Task: estimate the r²SCAN result for sulfur-doped R3m InGaZnO4 with a dopant concentration of 3.1×10²¹ cm⁻³ (6.25% of the oxygen sites) (crystal with Ga and Zn in separate layers, periodic array of neutral dopants, site beside 1 Ga and 3 Zn, at the undoped r2SCAN lattice, site symmetry 3m) (remark: not checked against measurements; another form is close in energy, and other methods may prefer it).
Answer: strain along the c axis if the cell were allowed to relax 2.058 %, basal-plane strain upon cell relaxation 0.845 %, relative change in lattice parameter per unit dopant concentration 4.07 Å^3 and calculated energy gap change attributable purely to doping-induced lattice strain -0.165 eV

Q: What does r²SCAN give for Ge-doped 4H-SiC (P6₃mc, 1.3×10²¹ cm⁻³, 2.78% of C sites substituted) (periodic array of neutral dopants, site beside 4 Si (quasi-cubic), at the undoped r2SCAN lattice, site symmetry 3m) (remark: not checked against measurements; another form is close in energy, and other methods may prefer it)?
A: The strain along the c axis if the cell were allowed to relax is 0.783 %, the basal-plane strain upon cell relaxation is 0.747 %, the relative change in lattice parameter per unit dopant concentration is 5.65 Å^3 and the calculated energy gap change attributable purely to doping-induced lattice strain is 0.000 eV.